DFT results

compound	system	method	remark	log10 of the upper limit to the high-pressure-limit rate constant (s⁻¹) at 200 °C	log10 of the upper limit to the high-pressure-limit rate constant (s⁻¹) at 300 °C	log10 of the upper limit to the high-pressure-limit rate constant (s⁻¹) at 400 °C
gas-phase reaction AuMe(PF3) → AuMe + PF3	-	a collision-limit estimate on PBE0-D3(BJ)	not checked against measurements	1.6	4.4	6.4
gas-phase reaction [AlCl2(OH)]2 → 2 AlCl2(OH)	-	a collision-limit estimate on r2SCAN-D4//PBE0-D3(BJ)	not checked against measurements	-9.1	-4.0	-0.4
gas-phase reaction Fe(EtCp)2 → Fe(EtCp) + EtCp	-	a collision-limit estimate on r2SCAN-D4//PBE0-D3(BJ)	not checked against measurements; a ground state's spin is unsure	-26.7	-18.1	-12.1
gas-phase reaction RuCpCl(CO)2 → RuCpCl(CO) + CO	-	a collision-limit estimate on ωB97M(2)//PBE0-D3(BJ)	not checked against measurements	1.1	4.1	6.1
gas-phase reaction CuEt → Cu + Et	-	a collision-limit estimate on PBE0-D3(BJ)	not checked against measurements	-5.6	-1.7	1.0
the gas-phase reaction BiMe2(NEt2) → BiMe2 + NEt2	-	a collision-limit estimate on r2SCAN-D4//PBE0-D3(BJ)	not checked against measurements	2.7	5.6	7.6
gas-phase reaction PdCl2(cod) → PdCl(cod) + Cl	cod: 1,5-cyclooctadiene	a collision-limit estimate on CCSD(T)//PBE0-D3(BJ)	not checked against measurements	-13.7	-8.2	-4.3
gas-phase reaction TeH(iBu) → TeH + iBu	-	a collision-limit estimate on ωB97M-V//PBE0-D3(BJ)	not checked against measurements; spin-orbit coupling is treated only roughly	-5.3	-1.3	1.6
gas-phase reaction Ga(acac)3 → Ga(acac)2 + acac	acac: acetylacetonato	a collision-limit estimate on PBE0-D3(BJ)	not checked against measurements	-20.7	-13.4	-8.3
gas-phase reaction WI5 → WI4 + I	-	a collision-limit estimate on r2SCAN-D4//PBE0-D3(BJ)	not checked against measurements	3.4	5.5	7.1
the gas-phase reaction MoOF3 → MoOF2 + F	-	a collision-limit estimate on CCSD(T)//PBE0-D3(BJ)	not checked against measurements	-32.0	-23.5	-17.5
gas-phase reaction As(vinyl)3 → As(vinyl)2 + vinyl	-	a collision-limit estimate on CCSD(T)//PBE0-D3(BJ)	not checked against measurements	-12.3	-6.8	-3.0
gas-phase reaction Ni(PMe3)3 → Ni(PMe3)2 + PMe3	-	a collision-limit estimate on CCSD(T)//PBE0-D3(BJ)	not checked against measurements	2.6	5.3	7.2
gas-phase reaction TiBr2 → TiBr + Br	-	a collision-limit estimate on CCSD(T)//PBE0-D3(BJ)	not checked against measurements	-32.1	-23.6	-17.7
the gas-phase reaction Ir(hfac)(CO)2 → Ir(CO)2 + hfac	hfac: hexafluoroacetylacetonato	a collision-limit estimate on ωB97M(2)//PBE0-D3(BJ)	not checked against measurements; spin-orbit coupling is treated only roughly	-31.3	-22.2	-15.8
gas-phase reaction ScCp2(OiPr) → ScCp2 + OiPr	-	a collision-limit estimate on ωB97M(2)//PBE0-D3(BJ)	not checked against measurements	-30.7	-21.8	-15.6